First-principles data

Q: What does r2SCAN ΔSCF on r2SCAN+rVV10 geometries give for a C atom (bonded to 2 H, O and C) of intact adsorbed EtOH on bixbyite In2O3 exposing an adsorbate-free (111) plane (surface coverage 0.56 nm⁻²)?
A: The C 1s binding energy (referenced to the vacuum level of the adsorbate-free surface, calibrated to one measured line) is 292.10 eV.

Q: What does ωB97M-V/C-PCM//B3LYP-D4 give for the aqueous oxidation of the Si-Sn bond of SiH2(OH)-SnH3 (a cluster model of SiGeSn) by HO2⁻ (3 further explicit waters, etchant at 1 mol/L, multistep oxidation) (remark: this method missed its lab check; the change with temperature is unreliable)?
A: The log10(k_Eyring/s⁻¹) per bond at 80 °C with 1 mol/L etchant is 8.0.